Computed values

Mg on Nb's site in amorphous Ni60Nb40, mean over sites
functional: PBEsol on r2SCAN geometries
remark: not checked against measurements; a learned potential made the glass; only 2 sites gave a value; sites were chosen for an easy hop of the host's atom
binding energy of the solute–V_Nb pair at neighbouring sites (positive = bound): 0.01 eV
vacancy-mediated migration barrier into an adjacent Nb vacancy: 0.36 eV